We ran rev-vdW-DF2 on CH3CHI adsorbed on Mo(110) already carrying 10.7 CO adsorbates per square nanometre (surface cell area 1.12 nm²) (remark: the layer rearranges into a higher form than its reference, and a lower one may exist; an adsorbed state may be short-lived) and found that its shortest C–Mo bond length between adsorbate and surface is 2.25 angstrom, its shortest I–Mo bond length between adsorbate and surface is 2.72 angstrom, its maximum C–H bond distance in the adsorbate is 1.10 angstrom, its d(C–C) in the adsorbate is 1.51 angstrom and its carbon–iodine bond length in the adsorbate is 2.26 angstrom.